Calculated properties

We ran DFT-PBEsol on InGa2N3 [P3m1] (+6.75% shear strain between [11-20] and [0001]) and found that its elastic strain energy is 11.49 meV/atom and its tangential stress is 4.274 GPa. We ran SevenNet-0 (machine-learned potential) on As4Fe4KSr [C2/m, no. 12] (+1% strain along [001], no Poisson relaxation) and found that its elastic strain energy is 0.675 meV/atom and its axial stress under uniaxial loading (tensile positive) is 1.141 GPa. When In4Al2N4AsP [Cm] (+3% uniaxial strain along [010]) is calculated with DFT (LDA), the elastic strain energy is 5.865 meV/atom and the axial stress under uniaxial loading (tensile positive) is 3.803 GPa. When FeCoPtNi [Pmmm] (+0.75% biaxial strain in the (001) plane) is calculated with SevenNet-l3i5 (machine-learned potential), the elastic strain energy is 1.250 meV/atom and the average of the two in-plane principal stresses (tension taken as positive) is 2.134 GPa. When N2NiSi [P3m1, no. 156] (sheared by +4.5% between the [11-20] and [0001] axes) is calculated with DFT-r2SCAN (remark: doubtful: it includes the strain energy of another functional's geometry), the elastic strain energy is 3.957 meV/atom. We ran PET-OMat-S (machine-learned potential) on tetragonal F2Sn (+3% uniaxial deformation along [001]) and found that its elastic strain energy is 0.951 meV/atom and its axial stress under uniaxial loading (tensile positive) is 0.500 GPa. When GaIn5P6 [Pm, no. 6] (-4.5% strain along [010], no Poisson relaxation) is calculated with PET-OMat-S+D3(BJ) (machine-learned potential), the elastic strain energy is 19.04 meV/atom and the axial stress under uniaxial loading (tensile positive) is -5.717 GPa. We ran DFT-PBEsol on tetragonal perovskite HfO3Sr ((001)-plane biaxial strain: -2.25%) and found that its elastic strain energy is 13.77 meV/atom and its average of the two in-plane principal stresses (tension taken as positive) is -7.498 GPa. We ran MACE-MPA-0 (machine-learned potential) on TaN [P-62m] (+0.8% uniaxial strain along [0001]) and found that its elastic strain energy is 0.801 meV/atom and its axial stress under uniaxial loading (tensile positive) is 2.860 GPa. We ran rigid-ion Morse (force field) on AlO3Sc [R32, no. 155] ((0001)-plane biaxial strain: -2%) and found that its elastic strain energy is 11.60 meV/atom and its average of the two in-plane principal stresses (tension taken as positive) is -9.397 GPa. We ran r2SCAN+rVV10 on W2Mo2Te5SSe2 [Cm] (+2.4% biaxial strain in the (100) plane, other dimensions held) (remark: doubtful) and found that its elastic strain energy is 15.24 meV/atom. We ran PET-MAD-S 1.6 (machine-learned potential) on ordered In0.5Al0.5As0.5Sb0.5 [Pm, no. 6] (+2.25% uniaxial deformation along [100]) and found that its elastic strain energy is 3.005 meV/atom and its axial stress under uniaxial loading (tensile positive) is 1.518 GPa.